Simulation summary

crystal, space group, system, method, one-dimensional root-mean-square displacement of chlorine at 298 K from r2SCAN [Å]
Tb₁₈Pb₈I₁₈Cl, P-3m1, element: Cl, "r2SCAN+rVV10, harmonic", 0.132